| compound | space group | case | theory | remark | result |
|---|---|---|---|---|---|
| Na2Zr3Cl8 | R3m | - | PET-MAD-S 1.6 (machine-learned potential) | - | GH 13.86 GPa; Young's modulus (Voigt–Reuss–Hill average) 36.50 GPa; elastic constant C11 68.05 GPa; elastic constant C12 25.26 GPa; elastic constant C13 17.29 GPa; elastic constant C33 49.59 GPa |
| Ta₃CN₂ | Ima2, #46 | - | PBE | doubtful: it includes the strain energy of another functional's geometry | E_f -0.90 eV atom⁻¹ |
| Ag₂Ni₃SbO₈ | R-3m, #166 | at 4 GPa | PBEsol | - | total magnetic moment per atom 0.21 μB per atom |
| MnZn₂Te₃ | Imm2, #44 | - | MACE-MPA-0 (machine-learned potential) | not the ground state; without LO-TO splitting | highest optical phonon frequency at Γ 181 1/cm |